compound	space group	case	functional	remark	calculated band gap E_g [eV]
Hf3MnPd2	P4mm	-	PBEsol	-	0.0
ordered MgAl₁.₅Ga₀.₅O₄	Cm	-	GW (G₀W₀@HSE06)	-	7.2
Ta₄AlSi	I422	-	r2SCAN+SOC	-	0.0
Pd₂Hf₃Si₄	C2/m	-	HSE06	-	0.0
ZnAl2SeTe3	P1	-	HSE06	-	2.5
PdNb₂S₂Se₄	C2/m	freestanding sheet, 1 layer	HSE06	-	0.0
TiTaPtAl₃	Amm2	-	r2SCAN+SOC	-	0.0
Pr₂Ni₂ON₃	Fmmm	-	HSE06	-	0.0
Ti4MnCo5	P4/mmm	(110) surface, 4.2 Å film	PBEsol	-	0.0
Cd₃SnSe₄	I4̄2m	(100) face, 9.4 Å film	AM05	doubtful: the gap is so narrow that the bands may be crossed or inverted	0.1
Li₃As	P6₃/mmc	(0001) face, 11.7 Å film	HSE06	-	1.7
CoPdNi	C2/m	(100) face, 10.6 Å film	HSE06	-	0.0
Sr₂ScBiO₆	P2₁/c	(010) face, 8.7 Å film	HSE06	-	2.7
SrPd2As4	I4/mmm	-	r2SCAN+SOC	-	0.0
K2CuVS4	Fddd	(100) surface, 6.7 Å film	HSEsol	-	0.3
NaH	Fm3̄m	(001) face, 7.2 Å film	r2SCAN+D3(BJ)	-	3.8